Within PBEsol, La3Ge (Pm-3m) is found to have a mean atomic volume of 27.6 Å^3/atom.
Within LDA, monoclinic RuBiSe (ruthenium bismuth selenide) (P2₁/c) (remark: doubtful: it includes the strain energy of another functional's geometry) is found to have a formation energy per atom of -0.27 eV/atom.
CsRbBi2S4 (C2) (+2.4% shear strain between [100] and [010]) was studied in HSE06 (remark: without LO-TO splitting), where its highest Γ-point phonon frequency equals 316 cm⁻¹.
Within PBEsol, monoclinic sodium hafnate (C2/c) is found to have a static εr of 7.2.
Within SevenNet-l3i5 (machine-learned potential), tetragonal Fe₂RuIn₃ intermetallic (P4/mmm) is found to have a mean atomic volume of 16.6 Å^3/atom.
InB3As2Sb2 (R3m) was studied in r²SCAN, where its density equals 5.808 g/cc, its mean distance to the closest neighbouring atom equals 2.203 Å, its unit-cell parameter a equals 3.761 Å, its c-axis lattice parameter equals 37.86 Å and its average distance from the B site to its 4 nearest neighbors equals 2.248 Å.
Within LDA (VWN), rhombohedral gadolinium aluminate (R-3c) is found to have a magnetic moment of 1.40 Bohr magnetons per atom.
Within HSE06, monoclinic At₃Ca₅P₃Sr (Cm) (external pressure of 4.5 GPa) is found to have a calculated lowest direct band-gap energy E_dir of 2.534 eV.